## Mg2AsP7 (P1), +2% biaxial strain in the (001) plane, other dimensions held
PBEsol results
energy relative to the unstrained structure: 6.266 meV/atom
mean biaxial stress (tension positive): 2.426 GPa

## white tin (Sn), uniaxial strain ε = -3% along [110]
GFN1-xTB (tight binding) results
energy relative to the unstrained structure: 4.765 meV/atom
σ (uniaxial, tension positive): -1.968 GPa

## rock-salt AlN, uniaxial strain ε = -0.8% along [111]
LDA results
energy relative to the unstrained structure: 1.284 meV/atom
σ (uniaxial, tension positive): -5.636 GPa

## Na2TlInBr4 (P2/m, No. 10), uniaxial strain ε = +3% along [100]
MACE-MPA-0 (machine-learned potential) results
energy relative to the unstrained structure: 1.344 meV/atom
σ (uniaxial, tension positive): 0.440 GPa

## ordered Mg0.25Cd0.25Zn0.5O (I-4m2, No. 119), biaxial ε∥ = +3%, (001) plane
MACE-MPA-0 (machine-learned potential) results
energy relative to the unstrained structure: 9.854 meV/atom
mean biaxial stress (tension positive): 4.523 GPa

## r-BN (R3m), +2% biaxial strain in the (0001) plane, other dimensions held
rev-vdW-DF2 results
energy relative to the unstrained structure: 22.57 meV/atom
mean biaxial stress (tension positive): 19.57 GPa

## Al2BP3 (P3m1), +2% uniaxial strain along [0001]
rSCAN results
energy relative to the unstrained structure: 4.782 meV/atom
σ (uniaxial, tension positive): 4.406 GPa

## Rb2K2BeAsP (R3m, No. 160), uniaxial strain ε = -3% along [11-20]
r2SCAN+D4 results
energy relative to the unstrained structure: 2.492 meV/atom
σ (uniaxial, tension positive): -0.760 GPa

## CaO2 (Cmcm, No. 63), biaxial ε∥ = +1.5%, (001) plane
r2SCAN results
energy relative to the unstrained structure: 2.561 meV/atom
mean biaxial stress (tension positive): 2.276 GPa

## zinc-blende CdS (F-43m, No. 216), +2% axial strain along [001] at fixed cross-section
PET-OMAD-S (machine-learned potential) results
energy relative to the unstrained structure: 2.265 meV/atom
σ (uniaxial, tension positive): 1.444 GPa

## sphalerite ZnSe, uniaxial strain ε = +1.5% along [111]
PBEsol+U results
energy relative to the unstrained structure: 1.226 meV/atom
σ (uniaxial, tension positive): 1.445 GPa

## L12 VPt3, uniaxial strain ε = +1% along [111]
MEAM (force field) results
energy relative to the unstrained structure: 1.185 meV/atom
σ (uniaxial, tension positive): 2.630 GPa

## SiS2 (Pna2_1, No. 33), biaxial ε∥ = -0.75%, (001) plane
PET-OMAD-S (machine-learned potential) results
energy relative to the unstrained structure: 0.474 meV/atom
mean biaxial stress (tension positive): -0.473 GPa

## CsSbCl6 (R-3, No. 148), biaxial ε∥ = +2.4%, (0001) plane
LDA results
energy relative to the unstrained structure: 3.670 meV/atom
mean biaxial stress (tension positive): 0.837 GPa

## chalcopyrite CuInSe2 (I-42d, No. 122), uniaxial strain ε = +0.8% along [110]
PBEsol results
energy relative to the unstrained structure: 0.293 meV/atom
σ (uniaxial, tension positive): 0.495 GPa

## InGaTe2 (I4/mcm), -1.5% uniaxial strain along [100], other dimensions held
HSE06 results
energy relative to the unstrained structure: 0.798 meV/atom
σ (uniaxial, tension positive): -0.550 GPa

## fcc Cu, uniaxial strain ε = -1% along [001]
GFN1-xTB (tight binding) results
energy relative to the unstrained structure: 0.105 meV/atom
σ (uniaxial, tension positive): -0.265 GPa

## ordered Al0.5In0.5GaNAs (Pm, No. 6), +4.5% biaxial (001) strain at constant perpendicular cell length
r2SCAN+SOC results
energy relative to the unstrained structure: 51.90 meV/atom
mean biaxial stress (tension positive): 9.693 GPa

## Ca3SnF2 (Cmcm, No. 63), biaxial ε∥ = -0.8%, (001) plane
PET-MAD-S 1.6 (machine-learned potential) results
energy relative to the unstrained structure: 0.688 meV/atom
mean biaxial stress (tension positive): -0.627 GPa

## GeSi2C3 (Cm), -1% biaxial strain in the (001) plane
r2SCAN results
energy relative to the unstrained structure: 3.453 meV/atom
mean biaxial stress (tension positive): -4.842 GPa

## MnCo (Pmma, No. 51), biaxial ε∥ = +0.5%, (001) plane
MEAM (force field) results
energy relative to the unstrained structure: 0.435 meV/atom
mean biaxial stress (tension positive): 1.249 GPa

## ordered GaP0.5As0.25Sb0.25 (P3m1, No. 156), uniaxial strain ε = -1% along [1-100]
r2SCAN results
energy relative to the unstrained structure: 0.746 meV/atom
σ (uniaxial, tension positive): -1.151 GPa

## CdZn3Se2Te2 (R3m), +1.5% uniaxial strain along [11-20]
Stillinger-Weber (force field) results
energy relative to the unstrained structure: 1.324 meV/atom
σ (uniaxial, tension positive): 1.044 GPa

## ordered ZnS0.5Te0.5 (R3m, No. 160), applied [0001]–[1-100] shear of +3.6%
Stillinger-Weber (force field) results
energy relative to the unstrained structure: 2.582 meV/atom
τ_shear: 0.948 GPa